First-principles data

formula	symmetry	case	theory	remark	average P–Si bond length over 3 bonds to the defect P [angstrom]	net spin magnetic moment [Bohr magnetons]
4H-SiC	P63mc	P on C's site next to a vacancy of C, 4H polytype, charge -1, C1 symmetry	r2SCAN meta-GGA	the structure may be metastable in r2SCAN	2.159	0